r2SCAN+rVV10 run on Zn4Se3Cl2 (space group P21) finished: formation energy per atom = -0.98 eV atom⁻¹